First-principles data

According to PBEsol at r2SCAN's lattice, the (Ca(Hf) + Si(Hf)) complex in baddeleyite-type hafnium(IV) oxide (C1 geometry, q = -2) (remark: the structure may be metastable in r2SCAN) has a mean distance from Si to 3 O neighbours (for the defect's Si) of 1.663 Å.